Computed values

formula & space group & system & functional & remark & result \\
\hline
NbWS$_3$Se & P1, no. 1 & P-for-Se substitution (P$_{\mathrm{Se}}$) (next to 2 Nb and 1 W), site fraction 1/4 & rVV10 & - & density of states within about 0.4 eV of the Fermi level 0.520 states/eV per atom \\
Li$_2$CuO$_2$ & Immm, no. 71 & neutral Cu vacancy (V$_{\mathrm{Cu}}$), periodic cell with 25 atoms & PBE & doubtful & density of states within about 0.4 eV of the Fermi level 0.278 states/eV per atom \\
Hf$_2$GaSb$_3$ & P-4m2, no. 115 & neutral Sb vacancy (V$_{\mathrm{Sb}}$) (8-fold site), periodic cell with 24 atoms & PBE & - & density of states within about 0.4 eV of the Fermi level 0.431 states/eV per atom \\
Ti$_2$TaNiPd$_2$Ge$_3$ & Amm2, no. 38 & - & PBEsol & - & density of states within about 0.4 eV of the Fermi level 0.609 states/eV per atom; energy of mixing from Ti2TaPd3Ge3 and Ti2TaNi3Ge3 in the Amm2 structure 2.199 meV/atom \\
Ta & Im-3m & - & r2SCAN & - & density of states within about 0.4 eV of the Fermi level 1.237 states/eV per atom \\
Sr2Ag5Zn5 & P6mm & - & PBEsol & doubtful & density of states within about 0.4 eV of the Fermi level 0.488 states/eV per atom \\
RuIr & P4/mmm, no. 123 & neutral H in an interstitial position (H$_{\mathrm{i}}$), periodic cell with 32 atoms & PBEsol & doubtful: the result may have an error that comes from the set-up or the analysis & density of states within about 0.4 eV of the Fermi level 0.873 states/eV per atom \\
HfTiSi2 & P21/m & Sb substituting for Si (next to 4 Hf, 2 Si and 3 Ti), 1 in 16 & r2SCAN & doubtful: the average over energy may be far from the value at the Fermi level itself, and can even change the other way & density of states within about 0.4 eV of the Fermi level 0.348 states/eV per atom \\
RhCo2 & P-6m2 & - & LDA & - & density of states within about 0.4 eV of the Fermi level 1.164 states/eV per atom; spin polarisation near the Fermi level -26.51 %; largest spin moment on one atom 1.938 μB \\
Be$_4$CuCd & F-43m, no. 216 & neutral Cu on the Be site (Cu$_{\mathrm{Be}}$), periodic cell with 24 atoms & WC & - & density of states within about 0.4 eV of the Fermi level 0.133 states/eV per atom \\
SnGe & I-4m2 & - & PBEsol & - & density of states within about 0.4 eV of the Fermi level 0.133 states/eV per atom \\
Al2PAs & R-3m & - & r2SCAN & - & density of states within about 0.4 eV of the Fermi level 0.285 states/eV per atom \\
WMoN$_2$ & P6$_3$/mmc, no. 194 & Cl-for-N substitution (Cl$_{\mathrm{N}}$), site fraction 1/16 & r2SCAN & - & density of states within about 0.4 eV of the Fermi level 0.440 states/eV per atom \\
NbSnS4 & P-3m1 & - & r²SCAN+D3(BJ) & - & density of states within about 0.4 eV of the Fermi level 0.314 states/eV per atom \\
HfCoSi & F-43m, no. 216 & - & PBEsol & doubtful & density of states within about 0.4 eV of the Fermi level 1.075 states/eV per atom; spin polarisation near the Fermi level -21.99 % \\
Cu$_2$NF & P-4m2, no. 115 & O-for-F substitution (O$_{\mathrm{F}}$), 25% O-doped & PBEsol+D3(BJ) & - & density of states within about 0.4 eV of the Fermi level 0.366 states/eV per atom \\